First-principles data

crystal	symmetry	method	result	experimental value
La2(CN2)3	C2/c, No. 15	HSE	calculated least direct gap 4.10 eV	-
hawleyite (CdS)	-	HSE	calculated least direct gap 2.14 eV	band gap 2.4 eV (zincblende, 300 K, direct)
Ba3(AsO4)2	R-3m, No. 166	HSE	calculated least direct gap 6.49 eV	-
SrGeSe2	Pnma, No. 62	HSE	calculated least direct gap 1.26 eV; calculated band gap with spin-orbit coupling 1.25 eV	-